DFT results

- Si3C2Ge [P3m1], Bi substituting for Ge, 1 in 4: PBE+D3(BJ) (remark: doubtful) energy of substitution 2.5 eV